DFT results

Q: What does PET-MAD (a learned potential) give for O adsorbed on monolayer Ru on Os/Pd(111) under +4% strain?
A: The O adsorption energy at 1/4 ML is -3.81 eV, the O adsorption energy from 1/4 to 1/2 ML is -3.39 eV, the O adsorption energy from 1/2 to 1 ML is -2.68 eV and the upright O vibration at 1/4 ML is 452 cm⁻¹.

Task: estimate the r2SCAN (VASP, four layers) result for atomic oxygen on the Ru monolayer supported on Ir(111).
Answer: O adsorption energy at 1/4 ML -3.06 eV

Q: What does BEEF-vdW (VASP) give for oxygen on Os(0001), after 30 L of O2 at 400 K?
A: The adsorption energy of the last O atoms is -1.65 eV and the mean O adsorption energy is -2.05 eV.

Q: What does r2SCAN give for a Σ11(113) rhodium boundary with its compressed lattice site occupied by B solute?
A: The segregation energy per defect is -0.39 eV, the boundary energy is -0.0200 J/m² and the excess volume is 0.659 Å.

Task: estimate the r2SCAN (our DFT code, on a learned potential's structure, mesh ang: 32) result for the H-decorated Σ3(111) GB in W (interstitial position 1).
Answer: segregation energy per defect -1.12 eV and boundary energy 1.62 J/m²

Q: What does HSE06 (VASP, on a learned potential's structure, mesh: 2) give for As migration along the Si⁰–Si²⁺–O path at a rough Si(001)/SiO2 interface (entry 27, Si–Si bond length 2.45 Å, Si–O–Si bond angle 142°)?
A: The migration barrier is 2.04 eV.

Q: What does r2SCAN (CP2K, on a learned potential's structure, mesh ang: 40, transmission mesh ang: 200) give for a (11-23) grain boundary in Ru with interstitial S at site 2 and substitutional S at the tight site?
A: The specific resistance is 0.965 fΩ m².

Q: What does HSE06 + SOC give for silicon contacted by amorphous Ti0.50Si0.50 (sample 11) with In in place of Si at site 1 of plane 3 (4 neighboring Si atoms)?
A: The segregation energy from the bulk is -0.82 eV and the shift of the electron barrier is 0.178 eV.